Computed values

An ultrathin sheet of BiSbTe3 [R-3m] (1L) was studied in DFT-LDA, where its electron effective mass equals 0.09 m_e.
A Zn_Al center in Al2Hf5C3 [C2/m] (1 in every 6 substituted) was studied in DFT (PBE), where its electronic density of states near the Fermi level (within about 0.4 eV) equals 0.344 states/eV per atom.
An ultrathin sheet of InSb3SeTe5 [Pm] (1L) was studied in optB88-vdW (remark: doubtful), where its ionization energy equals 5.14 eV.
In3PAs2 (010) [Imm2] (12.8 Å thick film) was studied in DFT (PBEsol), where its ionization energy equals 4.93 eV.
Within EAM (force field), AlZr [P4/mmm] (remark: doubtful: the cell and its end members may not have kept one structure) is found to have an enthalpy of mixing ΔH_mix with respect to pure Fm-3m zirconium and Fm-3m aluminum of 63.07 meV per atom.
Within PBE+D3(BJ), a neutral Cr-on-W antisite in WCrS2Se2 [P3m1] (24-atom cell) is found to have a mean outward NN displacement Δr around the defect of -0.077 Å and a greatest distance moved by any host atom of 0.086 Å.
An ultrathin sheet of ZnH2O2 was studied in HSE06@PBE, where its electron affinity χ equals 1.39 eV.
The (110) face of silicon dioxide (SiO2) [I-4] (12.5 Å thick film) was studied in PBE0@PBE, where its ionization energy equals 9.90 eV. Experiment gives SiO2 (amorphous) an ionisation energy of 9.4 eV.
Within HSEsol, HfNF (100) [Pmn21] (8.3 Å thick film) is found to have a calculated direct band gap of 2.949 eV.
A v_Mo⁰ center in MoTiSe2Te2 [P-6m2] (simulation box of 24 atoms) was studied in rev-vdW-DF2, where its electronic density of states near the Fermi level (within about 0.4 eV) equals 0.881 states/eV per atom.
Within DFT (PBEsol), In5P2As2Sb [I-4m2] is found to have a volume of 28.3 Å³/atom.
ScLiNCl [R3m] was studied in PET-MAD-S 1.6 (machine-learned potential), where its volume equals 14.1 Å³/atom.